B3LYP-D4/C-PCM with no outer waters gives [Zr(C2O4)(OH)2(H2O)3](aq) (pentagonal bipyramidal, singlet, ligand bound by 2 carboxyl O; ligand, in any protonation state: oxalate) a shortest bond length from Zr to the ligand's carboxyl O of 2.192 Å, a longest bond length from Zr to the ligand's carboxyl O of 2.197 Å, a shortest bond length from Zr to hydroxide of 1.979 Å, a longest bond length from Zr to hydroxide of 2.023 Å, a shortest bond length from Zr to water of 2.303 Å and a longest bond length from Zr to water of 2.343 Å.